## α-cristobalite SiO2(101) with 4.9 single silanols per nm², reaction O-SiHMe(OEt)* + H2O → O-SiHMe(OH)* + EtOH (co-reactant's ligand exchange; following O-H* + SiHMe(OEt)2 → O-SiHMe(OEt)* + EtOH; the grafted Si is bonded to one O of the surface), 1.63 nm² cell
transition-state theory on r2SCAN+rVV10 results
remark: this method missed its lab check on barriers; a higher saddle may lie on the way
log10 of the barrier-crossing rate in s⁻¹ per vacant site from the gas phase at 100 °C and 1 Torr: -4.4
log10 of the barrier-crossing rate in s⁻¹ per vacant site from the gas phase at 200 °C and 1 Torr: -3.4
log10 of the barrier-crossing rate in s⁻¹ per vacant site from the gas phase at 300 °C and 1 Torr: -2.8
log10 of the barrier-crossing rate in s⁻¹ per vacant site from the gas phase at 400 °C and 1 Torr: -2.4
log10(kf/s⁻¹) at 100 °C starting from the adsorbed pre-reaction complex: -2.8
log10(kf/s⁻¹) at 200 °C starting from the adsorbed pre-reaction complex: 0.2

## amorphous phase of In-Ga-Zn-O with 2:3:1 cation stoichiometry, O atom (bonded to 3 In; 3.29 Å from the defect) at an O vacancy holding two H (charge 0; as two H on metals; the missing O was bonded to 2 In and 1 Ga; nearest metals Ga at 1.8 Å, In at 2.1 Å, In at 2.5 Å, Ga at 3.0 Å and Zn at 3.0 Å)
r2SCAN results
remark: such values missed their lab check; a learned potential made the glass
¹⁷O quadrupolar coupling constant C_Q: 5.89 MHz
quadrupole asymmetry parameter η: 0.16

## MoSSe bilayer sliding from AbA BcB to AbA CaC stacking, lower layer S-Mo-Se and upper layer Se-Mo-S from the bottom, under a normal load of 1 GPa, stacking sequence read from the bottom, uppercase = anion
optB86b-vdW results
remark: not checked against measurements; sensitive to the choice of valence shells
shear domain wall energy (Frenkel-Kontorova model): 1.050 eV/nm
tensile domain-wall energy per unit length in the FK model: 1.685 eV/nm
tensile domain wall width (Frenkel-Kontorova model): 5.45 nm

## indium zinc oxide (amorphous, 5 In per 1 Zn), O atom (bonded to 4 In; 3.60 Å from the defect) at an O vacancy (charge 0; the missing O was bonded to 3 In and 1 Zn; nearest metals In at 2.0 Å, In at 2.2 Å, In at 2.5 Å, Zn at 3.3 Å and In at 3.5 Å)
LAK on r2SCAN geometries results
remark: such values missed their lab check; a learned potential made the glass; it may ionize in a larger cell
¹⁷O quadrupolar coupling constant C_Q: 1.85 MHz